Computed values

thermal atomic layer deposition of Rh on Rh(100) using (MeCp)Rh(chd) followed by H2O, doses: 10 Pa for 2 s then 100 Pa for 10 s, with 5 s purges, chd: 1,3-cyclohexadiene / a mean-field microkinetic model on RPBE//rev-vdW-DF2 (worse than guessing on published processes) (remark: this model missed its lab check; the model has no sink for the precursor's carbon, so any that stays limits growth; saturation is unsure, as dense layers rebuild the surface; no growth of Rh; that may be false, as this functional puts deposition too far uphill) / net number of Rh atoms deposited per unit area per cycle at 100 °C 0.00 atoms/nm² / net number of Rh atoms deposited per unit area per cycle at 200 °C 0.00 atoms/nm² / net number of Rh atoms deposited per unit area per cycle at 300 °C 0.00 atoms/nm² / net number of Rh atoms deposited per unit area per cycle at 400 °C 0.00 atoms/nm²